DFT results

STO in P21/m was studied in CAM-B3LYP, where its calculated band gap equals 8.9 eV. In experiments on SrTiO3 (Pm-3m), the band gap is 3.2 eV (bulk).

GaAl2BN4 in I-4 (at 9 GPa) was studied in PBE0, where its calculated band gap equals 5.1 eV.